Simulation summary

With PBEsol, we obtain for orthorhombic NbMnFe [Imma] a computed energy gap of 0.00 eV.
Calculations on KNiO6I [P312] with r2SCAN yield an optical absorption threshold at 10 per micron of 1.936 eV, a refractive index at a wavelength of 589 nm of 3.112 and an extinction coefficient at 193 nm of 0.631.
With r²SCAN+rVV10, we obtain for C4H9PO4S [Pc] a hole effective mass m<sub>h</sub>* harmonically averaged over directions of 1.734 m0.
With HSE03, we obtain for monoclinic Ni<sub>2</sub>CuTe<sub>6</sub> [C2/m] a DOS within ~0.2 eV of E<sub>F</sub> of 0.481 states/eV per atom.
With MACE-MPA-0 (machine-learned potential), we obtain for tetragonal Co<sub>5</sub>Al<sub>4</sub> [I4/mmm] ((001) biaxial strain, ε = -4.5%) an atomic volume of 11.6 A^3/atom.
With PET-MAD-S 1.6+D3(BJ) (machine-learned potential), we obtain for Ca2AuO2I [R-3m] (+0.75% biaxial strain in the (10-10) plane) a strain energy of 0.769 meV/atom and an average in-plane stress (tensile positive) of 0.780 GPa.
Calculations on hexagonal SbSeBr [P6<sub>3</sub>mc] (in the unit cell of SbSeCl) with MACE-MPA-0+D3(BJ) (machine-learned potential) yield a G<sub>VRH</sub> of 10.67 GPa, an E<sub>Hill</sub> of 27.95 GPa, a C<sub>11</sub> of 46.67 GPa, a C<sub>12</sub> of 28.96 GPa, a C<sub>13</sub> of 12.77 GPa and a C<sub>33</sub> of 30.75 GPa.
Calculations on triclinic ordered AlSeBr<sub>0.25</sub>Cl<sub>0.25</sub>I<sub>0.5</sub> [P1] (in the unit cell of Al<sub>4</sub>Te<sub>4</sub>BrClI<sub>2</sub>) with r²SCAN+D3(BJ) (remark: doubtful) yield an effective mass of electrons of 0.54 m0.